Computed values

| Compound | Symmetry | Theory | Average electron effective mass [m_0] |
|---|---|---|---|
| Rb3TaSe4 | I-43m, #217 | AM05 | 0.89 |